Calculated properties

Compound & Symmetry & Case & Functional & Remark & Energy of formation [eV/atom] & experiment \\
\hline
molybdenum rhenium selenide (MoReSe₄) & Cm & sheet, layer count 1 & rev-vdW-DF2 & doubtful: it includes the strain energy of another functional's geometry & -0.29 & - \\
aluminum gallium magnesium oxide (AlGaMgO₄) & Imma & - & MACE-MPA-0 (machine-learned potential) & - & -2.70 & - \\
HfSiO₄ & Ima2 & - & DFT (PBEsol) & doubtful: it includes the strain energy of another functional's geometry & -3.04 & HfSiO4 (hafnon (zircon structure), I41/amd): formation enthalpy = -2050.6 kJ/mol (298 K, drop solution calorimetry) \\
Zr2Ti3MoN6 & Cm & - & PBEsol+SOC & doubtful: it includes the strain energy of another functional's geometry & -1.64 & - \\
willemite-II Si₃N₄ & I4̄3d & - & PET-OMat-S (machine-learned potential) & - & -1.07 & Si3N4 (phase not stated): formation enthalpy = -787.8 kJ/mol, or -1.166 eV/atom (298.15 K) \\
lanthanum platinum indium silicide (LaPtInSi₂) & Pmm2 & - & DFT (PBE) & - & -0.62 & - \\
Ge₃Si₅C₅Sn₃ & Pm & - & DFT (PBEsol) & - & 0.43 & - \\
ordered Ge₀.₁₂₅Si₀.₈₇₅ & Cmm2 & - & DFT (PBE) & - & 0.11 & - \\
ordered In₀.₅Ga₀.₁Al₀.₄P & Pm & - & MACE-MPA-0+D3(BJ) (machine-learned potential) & - & -0.33 & - \\
Au-Cu-Sn compound AuCuSn₂ & P6̄m2 & - & MACE-MPA-0 (machine-learned potential) & - & -0.11 & - \\
TaWS2Te2 & Cm & - & r²SCAN+rVV10 & doubtful: it includes the strain energy of another functional's geometry & -0.62 & - \\
Bi₃SbTe₆ & Cm & sheet, layer count 1 & PBEsol+D3(BJ) & doubtful: it includes the strain energy of another functional's geometry & -0.03 & - \\
scandium aluminum oxide (ScAlO₃) & R3c & - & revPBE & - & -3.03 & - \\
Li2ZrN2 & P-3m1 & - & DFT (PBEsol) & - & -1.26 & - \\
tantalum niobium tungsten oxide (Ta₂NbWO₈) & Pmmm & - & DFT (LDA) & - & -2.93 & - \\
Mn-Co compound MnCo₃ & Pm3̄m & - & SCAN & doubtful: it includes the strain energy of another functional's geometry & 0.08 & - \\